DFT results

PBEsol predicts that K2AgRhF6 (Fm-3m) has a highest zone-centre vibration of the computed cell of 515.5 cm⁻¹.